K2Ti4O9 [C2/m], -2.4% uniaxial strain along [010] | SevenNet-l3i5 (machine-learned potential) | average volume per atom: 13.7 A^3/atom
triclinic AlTeF [#2] | rev-vdW-DF2 | average volume per atom: 22.8 A^3/atom
Ba5SrLa2In8 [I4/mmm] | PBEsol | average volume per atom: 34.1 A^3/atom
monoclinic Sn3Sc2Se3Te3 [#12] | PBEsol | average volume per atom: 27.4 A^3/atom
tetragonal Ba2Pt4Sn3Bi [#115] | PBEsol | average volume per atom: 24.2 A^3/atom
tetragonal RuPt2Ni2Ga5 [#99] | r2SCAN | average volume per atom: 13.4 A^3/atom
A15 V3Co, -1% isotropic strain within the (110) plane | HSE06 | average volume per atom: 11.9 A^3/atom
orthorhombic YAu2Zn5 [#71] | r2SCAN | average volume per atom: 17.6 A^3/atom
trigonal Al6N2P3As [#156], pressure: 2 GPa | MACE-MPA-0+D3(BJ) (machine-learned potential) | average volume per atom: 16.7 A^3/atom
Ti2MnIr2PdSn2 [P-4m2] | PBEsol | average volume per atom: 15.2 A^3/atom
triclinic Cu4SiGeS6 [#1] | PBEsol | average volume per atom: 17.5 A^3/atom
Pd2Cu2Sn [C2/m], +2% biaxial strain in the (001) plane | r2SCAN | average volume per atom: 14.9 A^3/atom
monoclinic CoPtNi2Si4 [#6], uniaxial [100] strain of -2% | PBEsol | average volume per atom: 12.4 A^3/atom
Ta2Pt2AlIn [P-4m2] | LDA | average volume per atom: 18.5 A^3/atom
V2CrIr2CuGa2 [P-4m2] | MACE-MPA-0 (machine-learned potential) | average volume per atom: 13.5 A^3/atom
cubic IrAl7 [#225] | SevenNet-0 (machine-learned potential) | average volume per atom: 15.4 A^3/atom